Calculations on CrMnPt4Al2 (space group P4/mmm) with OFR2 (remark: not the ground state) yield a net moment of 0.98 μB per atom.
With DFT-PBEsol, we obtain for a 2D sheet of vanadium trichloride a net moment of 0.50 μB per atom.